{"compound": "NbPt₄", "space_group": "#87", "method": "AM05", "density of states within about 0.2 eV of the Fermi level [states/eV per atom]": 1.058}
{"compound": "Re₃Si₄", "space_group": "#139", "method": "AM05", "density of states within about 0.2 eV of the Fermi level [states/eV per atom]": 0.397}
{"compound": "In₆Rh", "space_group": "#123", "method": "LDA", "density of states within about 0.2 eV of the Fermi level [states/eV per atom]": 0.488}
{"compound": "Ag₂Ga₂Sc", "space_group": "#139", "system": "lattice parameters set to YAg₂Ga₂ values", "method": "HSE06", "density of states within about 0.2 eV of the Fermi level [states/eV per atom]": 0.414}
{"compound": "NiAgSn8", "space_group": "C222", "method": "HISS", "density of states within about 0.2 eV of the Fermi level [states/eV per atom]": 0.322}
{"compound": "O₂PSeTi₄", "space_group": "#187", "system": "lattice parameters set to Ti₄C₂PSe values", "method": "GGA-PBEsol", "density of states within about 0.2 eV of the Fermi level [states/eV per atom]": 0.694}
{"compound": "Pd₃Pt", "space_group": "#139", "system": "lattice parameters set to Rh₃Pt values", "method": "GGA-PBEsol", "density of states within about 0.2 eV of the Fermi level [states/eV per atom]": 1.883, "mean Fermi velocity [10⁵ m/s]": 2.910, "Drude plasma energy (mean over directions) [eV]": 7.108, "Drude plasma energy (in the basal plane) [eV]": 7.329, "Drude plasma energy (along c) [eV]": 6.644, "resistivity times mean free path, ρλ (mean over directions) [10⁻¹⁶ Ω m²]": 4.143}
{"compound": "AgAuIn₂Pd", "space_group": "#156", "system": "lattice parameters set to NiAuAgIn₂ values", "method": "HISS", "density of states within about 0.2 eV of the Fermi level [states/eV per atom]": 0.303}